Q: What does ωB97M-V/SMD//B3LYP-D4 give for the second transition state in the aqueous cleavage of the Si-N bond of SiF3-N(SiH3)2 (a cluster model of silicon nitride) by water (1 further explicit water, in pure water, associative path; at this point: 2 H transfers)?
A: The Si(central)–N(leaving) Wiberg index is 0.61, the partial charge on the central Si from IAO population analysis is 1.96 e and the IAO charge q(N) of the leaving atom is -1.27 e.

Task: estimate the ωB97M-V/SMD//B3LYP-D4 result for the intermediate of the aqueous Si(CH2SiH3)(OH)2-NHSiH3 + H2PO4⁻ reaction (Si–N cleavage, SiCN cluster model) (3 further explicit waters, etchant at 1 mol/L, associative path; at this point: adduct).
Answer: Si(central)–N(leaving) Wiberg index 0.33, partial charge on the central Si from IAO population analysis 1.75 e and IAO charge q(N) of the leaving atom -0.94 e

Task: estimate the ωB97M-V/SMD//B3LYP-D4 result for Si(OH)3-NHSi(NH2)3(aq) (before any attack on the bond shown by the dash).
Answer: Si(central)–N(leaving) Wiberg index 0.78, partial charge on the central Si from IAO population analysis 1.90 e, IAO charge q(N) of the leaving atom -1.22 e, E(HOMO) -9.417 eV and LUMO level (possibly a diffuse orbital) 0.609 eV

Task: estimate the ωB97M-V/SMD//B3LYP-D4 result for the second intermediate in the aqueous cleavage of the Si-N bond of Si(NH2)2(OH)-NHSiH3 (a cluster model of silicon nitride) by acid hydrolysis with H3O⁺ (1 further explicit water, etchant at 1 mol/L, associative path; at this point: adduct).
Answer: Si(central)–N(leaving) Wiberg index 0.77, partial charge on the central Si from IAO population analysis 1.80 e and IAO charge q(N) of the leaving atom -1.19 e

Q: What does ωB97M-V/SMD//B3LYP-D4 give for the first transition state in the aqueous cleavage of the Si-N bond of Si(OH)3-NHSi(CH3)3 (a cluster model of SiCN) by water (helped by H3PO4) (3 further explicit waters, etchant at 1 mol/L, associative path; at this point: Si-O forms)?
A: The Si(central)–N(leaving) Wiberg index is 0.52, the partial charge on the central Si from IAO population analysis is 1.86 e, the IAO charge q(N) of the leaving atom is -0.92 e and the Wiberg bond index of the forming Si–O bond is 0.23.

Q: What does ωB97M-V/SMD//B3LYP-D4 give for the second transition state (TS2) for breaking the Si-N bond of the Si3N4 model cluster Si(NHSiH3)2(NH2)-NH2 with H2PO4⁻(aq) (3 further explicit waters, etchant at 1 mol/L, associative path; at this point: H transfer)?
A: The Si(central)–N(leaving) Wiberg index is 0.39, the partial charge on the central Si from IAO population analysis is 1.72 e and the IAO charge q(N) of the leaving atom is -0.77 e.

Q: What does ωB97M-V/SMD//B3LYP-D4 give for the second transition state of the Si-N bond-breaking wet-etch reaction between aqueous HF and Si(OH)3-NH2 (SiN_x cluster model) (2 further explicit waters, etchant at 1 mol/L, associative path; at this point: Si-N breaks)?
A: The Si(central)–N(leaving) Wiberg index is 0.22, the partial charge on the central Si from IAO population analysis is 1.94 e and the IAO charge q(N) of the leaving atom is -0.81 e.

Q: What does ωB97M-V/SMD//B3LYP-D4 give for the fifth transition state in the aqueous cleavage of the Si-N bond of Si(NHSiH3)(NH2)2-NH2 (a cluster model of silicon nitride) by HF with H3PO4 (3 further explicit waters, etchant at 1 mol/L, its parts already together, associative path; at this point: Si-N breaks)?
A: The Si(central)–N(leaving) Wiberg index is 0.04, the partial charge on the central Si from IAO population analysis is 1.90 e and the IAO charge q(N) of the leaving atom is -0.88 e.

Q: What does ωB97M-V/SMD//B3LYP-D4 give for the first transition state of wet H3PO4 etching of the Si-N bond in Si(NH2)(OH)2-N(SiH3)2, a silicon nitride cluster model, with H3O⁺ in the solution (3 further explicit waters, etchant at 1 mol/L, its parts already together, associative path; at this point: Si-O forms)?
A: The Si(central)–N(leaving) Wiberg index is 0.78, the partial charge on the central Si from IAO population analysis is 1.83 e, the IAO charge q(N) of the leaving atom is -1.33 e and the Wiberg bond index of the forming Si–O bond is 0.18.

Q: What does ωB97M-V/SMD//B3LYP-D4 give for the fourth intermediate in the aqueous cleavage of the Si-N bond of Si(NH2)2(OH)-N(SiH3)2 (a cluster model of silicon nitride) by two HF (3 further explicit waters, etchant at 1 mol/L, its parts already together, associative path; at this point: adduct)?
A: The Si(central)–N(leaving) Wiberg index is 0.47, the partial charge on the central Si from IAO population analysis is 1.84 e and the IAO charge q(N) of the leaving atom is -1.13 e.

Task: estimate the ωB97M-V/SMD//B3LYP-D4 result for the intermediate in the aqueous cleavage of the Si-N bond of Si(OH)3-NHSi(OH)3 (a cluster model of silicon nitride) by HF with HCl (3 further explicit waters, etchant at 1 mol/L, its parts already together, associative path; at this point: adduct).
Answer: Si(central)–N(leaving) Wiberg index 0.42, partial charge on the central Si from IAO population analysis 1.91 e, IAO charge q(N) of the leaving atom -0.97 e and Wiberg bond index of the newly formed Si–F bond 0.52

Q: What does ωB97M-V/SMD//B3LYP-D4 give for the second transition state in the aqueous cleavage of the Si-N bond of Si(NH2)2-NH in the ring Si(NH2)2NH(SiH2NH)3 (a cluster model of silicon nitride) by water (helped by H3PO4) (3 further explicit waters, etchant at 1 mol/L, associative path; at this point: 2 H transfers)?
A: The Si(central)–N(leaving) Wiberg index is 0.73, the partial charge on the central Si from IAO population analysis is 1.72 e and the IAO charge q(N) of the leaving atom is -1.19 e.

Q: What does ωB97M-V/SMD//B3LYP-D4 give for the second TS of Si-N bond breaking in the Si₃N₄ model cluster Si(NH2)(OH)2-NH2 by HF together with HCl in aqueous solution (3 further explicit waters, etchant at 1 mol/L, its parts already together, associative path; at this point: 2 H transfers)?
A: The Si(central)–N(leaving) Wiberg index is 0.43, the partial charge on the central Si from IAO population analysis is 1.86 e and the IAO charge q(N) of the leaving atom is -0.78 e.

Q: What does ωB97M-V/SMD//B3LYP-D4 give for TS1 for Si–N bond cleavage in SiF3–NHSiH3 (silicon nitride cluster model) by HF2⁻ in water (2 further explicit waters, etchant at 1 mol/L, associative path; at this point: Si-F forms and H transfer)?
A: The Si(central)–N(leaving) Wiberg index is 0.86, the partial charge on the central Si from IAO population analysis is 2.05 e, the IAO charge q(N) of the leaving atom is -1.21 e and the Wiberg bond index of the forming Si–F bond is 0.08.

Task: estimate the ωB97M-V/SMD//B3LYP-D4 result for the second TS in the Si-N bond-breaking reaction of the SiCN model cluster Si(CH3)(OH)2-NHSiH3 with H2F3⁻(aq) (3 further explicit waters, etchant at 1 mol/L, associative path; at this point: Si-N breaks).
Answer: Si(central)–N(leaving) Wiberg index 0.20, partial charge on the central Si from IAO population analysis 1.84 e and IAO charge q(N) of the leaving atom -0.98 e

Task: estimate the ωB97M-V/SMD//B3LYP-D4 result for the third transition state in the aqueous cleavage of the Si-N bond of Si(NH2)3-N(CH3)SiH3 (a cluster model of SiCN) by water (3 further explicit waters, in pure water, associative path; at this point: Si-O forms).
Answer: Si(central)–N(leaving) Wiberg index 0.67, partial charge on the central Si from IAO population analysis 1.71 e, IAO charge q(N) of the leaving atom -1.02 e and Wiberg bond index of the forming Si–O bond 0.18

Q: What does ωB97M-V/SMD//B3LYP-D4 give for IM2 along the aqueous-phase pathway for Si–N bond breaking by the H2PO4⁻ anion in the Si(NH2)F2-N(SiH3)2 cluster model of silicon nitride (3 further explicit waters, etchant at 1 mol/L, associative path; at this point: adduct)?
A: The Si(central)–N(leaving) Wiberg index is 0.77, the partial charge on the central Si from IAO population analysis is 1.90 e, the IAO charge q(N) of the leaving atom is -1.31 e and the Wiberg bond index of the newly formed Si–O bond is 0.68.

Q: What does ωB97M-V/SMD//B3LYP-D4 give for the third transition state in the aqueous cleavage of the Si-N bond of Si(OSi(OH)3)(OH)2-NHSiH3 (a cluster model of nitride with silica on it) by HO2⁻ (keeping its O-O bond) (3 further explicit waters, etchant at 1 mol/L, associative path; at this point: Si-N breaks)?
A: The Si(central)–N(leaving) Wiberg index is 0.12, the partial charge on the central Si from IAO population analysis is 1.91 e and the IAO charge q(N) of the leaving atom is -1.00 e.

Q: What does ωB97M-V/SMD//B3LYP-D4 give for the second transition state in the aqueous cleavage of the Si-N bond of SiF3-NHSiH3 (a cluster model of silicon nitride) by HF2⁻ (1 further explicit water, etchant at 1 mol/L, associative path; at this point: Si-O forms and 2 H transfers)?
A: The Si(central)–N(leaving) Wiberg index is 0.55, the partial charge on the central Si from IAO population analysis is 2.04 e and the IAO charge q(N) of the leaving atom is -1.01 e.

Task: estimate the ωB97M-V/SMD//B3LYP-D4 result for INT3 of Si-N bond cleavage in the Si₃N₄ cluster model SiF3-NHSiH3 by HF in aqueous solution (4 further explicit waters, etchant at 1 mol/L, associative path; at this point: adduct).
Answer: Si(central)–N(leaving) Wiberg index 0.43, partial charge on the central Si from IAO population analysis 1.98 e, IAO charge q(N) of the leaving atom -0.94 e and Wiberg bond index of the newly formed Si–O bond 0.43

Q: What does ωB97M-V/SMD//B3LYP-D4 give for the second intermediate in the aqueous cleavage of the Si-N bond of Si(NH2)(OH)2-NH2 (a cluster model of silicon nitride) by HF with H3PO4 (3 further explicit waters, etchant at 1 mol/L, its parts already together, associative path; at this point: adduct)?
A: The Si(central)–N(leaving) Wiberg index is 0.46, the partial charge on the central Si from IAO population analysis is 1.83 e, the IAO charge q(N) of the leaving atom is -0.77 e and the Wiberg bond index of the newly formed Si–F bond is 0.50.

Q: What does ωB97M-V/SMD//B3LYP-D4 give for the second transition state of the Si-N bond-breaking wet-etch reaction between aqueous HF and Si(NHSiH3)2(NH2)-NHSiH3 (SiN_x cluster model) (3 further explicit waters, etchant at 1 mol/L, associative path; at this point: 2 H transfers)?
A: The Si(central)–N(leaving) Wiberg index is 0.78 and the IAO charge q(N) of the leaving atom is -1.17 e.

Task: estimate the ωB97M-V/SMD//B3LYP-D4 result for the third transition state of H2PO4⁻ attack on the silicon nitride model cluster Si(OH)2F-NHSiH3 in aqueous solution (Si–N cleavage pathway) (3 further explicit waters, etchant at 1 mol/L, associative path; at this point: Si-N breaks).
Answer: Si(central)–N(leaving) Wiberg index 0.10, partial charge on the central Si from IAO population analysis 1.97 e and IAO charge q(N) of the leaving atom -1.01 e

Task: estimate the ωB97M-V/SMD//B3LYP-D4 result for IM2 along the aqueous-phase pathway for Si–N bond breaking by the OH⁻ anion in the Si(OH)3-NHSiH3 cluster model of silicon nitride (4 further explicit waters, etchant at 1 mol/L, associative path; at this point: adduct).
Answer: Si(central)–N(leaving) Wiberg index 0.37, partial charge on the central Si from IAO population analysis 1.85 e and IAO charge q(N) of the leaving atom -0.94 e